Simulation summary

hydroxylated (101) face of α-cristobalite SiO2 with 4.9 OH nm⁻² present as single silanols, band of the O-H stretch of OH bonded to Hf and Si (one mode per cell) at the reacting site before the step Hf-O-H* + SiH(NMe2)3 → Hf-O-SiH(NMe2)2* + HNMe2 (earlier: HfCl4 binds at O-H and loses Cl as HCl, then H2O replaces the grafted group's Cl with OH, releasing HCl (three times)), 1.6 nm² supercell / r2SCAN+rVV10 / mean length of the stretching bonds 0.969 Å / Cartesian force constant between the bond's two atoms (along the bond) 46.2 eV/Å²